Ni<sub>10</sub>Ga<sub>3</sub>Al<sub>3</sub> in Pm, #6 by DFT-r2SCAN -> worst-axis resistivity scaling figure of merit ρ<sub>0</sub> × λ 17.0 ×10⁻¹⁶ Ω m²
La<sub>2</sub>RhTl<sub>8</sub> in P4/mmm, #123 by DFT-r2SCAN -> worst-axis resistivity scaling figure of merit ρ<sub>0</sub> × λ 26.5 ×10⁻¹⁶ Ω m²
La<sub>3</sub>Cu<sub>2</sub>Si<sub>3</sub> in Cmcm, #63 by DFT-r2SCAN -> worst-axis resistivity scaling figure of merit ρ<sub>0</sub> × λ 45.8 ×10⁻¹⁶ Ω m²
Ba2RhGa2 in C2/m by DFT-r2SCAN -> worst-axis resistivity scaling figure of merit ρ<sub>0</sub> × λ 57.6 ×10⁻¹⁶ Ω m²
Zr<sub>10</sub>Sn<sub>7</sub> in P-31m, #162 by DFT-r2SCAN -> worst-axis resistivity scaling figure of merit ρ<sub>0</sub> × λ 49.1 ×10⁻¹⁶ Ω m²
Nb4ZnC2S in P-6m2 by DFT-r2SCAN -> worst-axis resistivity scaling figure of merit ρ<sub>0</sub> × λ 16.3 ×10⁻¹⁶ Ω m²
AgAu<sub>4</sub>Zn<sub>2</sub>Si in R-3m, #166 by DFT-r2SCAN -> worst-axis resistivity scaling figure of merit ρ<sub>0</sub> × λ 12.5 ×10⁻¹⁶ Ω m²
Cu(O2)F in C2221 by r2SCAN+rVV10 -> worst-axis resistivity scaling figure of merit ρ<sub>0</sub> × λ 107 ×10⁻¹⁶ Ω m²
Zr<sub>5</sub>Pd in Cmmm, #65 by DFT-r2SCAN -> worst-axis resistivity scaling figure of merit ρ<sub>0</sub> × λ 20.3 ×10⁻¹⁶ Ω m²
BaNi<sub>5</sub>Sb<sub>3</sub> in Cmcm, #63 by DFT-r2SCAN -> worst-axis resistivity scaling figure of merit ρ<sub>0</sub> × λ 38.3 ×10⁻¹⁶ Ω m²
Sc2MgPt4Ga in P4/mmm by DFT-r2SCAN -> worst-axis resistivity scaling figure of merit ρ<sub>0</sub> × λ 69.3 ×10⁻¹⁶ Ω m²
Ba2Sr6Ca in C2/m by DFT-r2SCAN -> worst-axis resistivity scaling figure of merit ρ<sub>0</sub> × λ 102 ×10⁻¹⁶ Ω m², charge-current spin polarization P<sub>j</sub> 19 %
Co13Rh3 in P-6m2 by DFT-r2SCAN -> worst-axis resistivity scaling figure of merit ρ<sub>0</sub> × λ 10.6 ×10⁻¹⁶ Ω m², charge-current spin polarization P<sub>j</sub> 63 %
Sc<sub>2</sub>Pt<sub>9</sub>Zn in P4/mmm, #123 by DFT-r2SCAN -> worst-axis resistivity scaling figure of merit ρ<sub>0</sub> × λ 15.8 ×10⁻¹⁶ Ω m²
Ca5Zn3 in I4/mcm by DFT-r2SCAN -> worst-axis resistivity scaling figure of merit ρ<sub>0</sub> × λ 24.3 ×10⁻¹⁶ Ω m², charge-current spin polarization P<sub>j</sub> -22 %
TiZn<sub>2</sub>Sn in P4/mmm, #123 by DFT-r2SCAN -> worst-axis resistivity scaling figure of merit ρ<sub>0</sub> × λ 16.3 ×10⁻¹⁶ Ω m²
Sc<sub>2</sub>ZrAlN in P4/mmm, #123 by DFT-r2SCAN -> worst-axis resistivity scaling figure of merit ρ<sub>0</sub> × λ 17.6 ×10⁻¹⁶ Ω m²
BaPtAuZn2 in I4mm by DFT-r2SCAN -> worst-axis resistivity scaling figure of merit ρ<sub>0</sub> × λ 16.4 ×10⁻¹⁶ Ω m²
SrPd<sub>4</sub>Si<sub>4</sub> in I4/m, #87 by DFT-r2SCAN -> worst-axis resistivity scaling figure of merit ρ<sub>0</sub> × λ 59.6 ×10⁻¹⁶ Ω m²
Y3Pd4Ge4 in Immm by DFT-r2SCAN -> worst-axis resistivity scaling figure of merit ρ<sub>0</sub> × λ 19.5 ×10⁻¹⁶ Ω m²
Ti2ZnIn in P4/mmm by DFT-r2SCAN -> worst-axis resistivity scaling figure of merit ρ<sub>0</sub> × λ 55.1 ×10⁻¹⁶ Ω m²
Ti<sub>3</sub>V<sub>2</sub>Mo<sub>3</sub> in Immm, #71 by DFT-r2SCAN -> worst-axis resistivity scaling figure of merit ρ<sub>0</sub> × λ 9.99 ×10⁻¹⁶ Ω m²
NaTl<sub>3</sub>U<sub>2</sub>S<sub>6</sub> in C2/m, #12 by r2SCAN+rVV10 -> worst-axis resistivity scaling figure of merit ρ<sub>0</sub> × λ 652 ×10⁻¹⁶ Ω m², charge-current spin polarization P<sub>j</sub> 100 %
Sr<sub>2</sub>Ag<sub>3</sub>Al in Cm, #8 by DFT-r2SCAN -> worst-axis resistivity scaling figure of merit ρ<sub>0</sub> × λ 31.3 ×10⁻¹⁶ Ω m²